DFT results

altaite (PbTe), (001) slab, 12.9 Å film / HSEsol (remark: doubtful: the k-points may have missed a band edge, or a crossing of bands) / electron affinity: 3.44 eV [experiment: PbTe (cubic, Fm-3m): electron affinity = 4.6 eV (298 K)]